Compound, Space group, Method, Remark, Result
Ta3MnFe2, P4/mmm, PBEsol+SOC, -, "largest orbital moment on one atom, in size 0.041 μB"
In2PAs, P-4m2, DFT-LDA, -, bulk modulus 66 GPa
Cd1 Mg1 Zr1, P4/nmm, PET-MAD-S 1.6 (machine-learned potential), doubtful: it relaxed to a cell whose proportions differ from the given one's by over 8%, shear modulus (Hill average) 18.72 GPa; Young's modulus (Hill average) 50.91 GPa; elastic constant C11 88.60 GPa; elastic constant C12 33.88 GPa; elastic constant C13 59.61 GPa; elastic constant C33 60.91 GPa
Hf5Hg4Al, P4/mmm, DFT-LDA, -, volume 19.1 Å³ per atom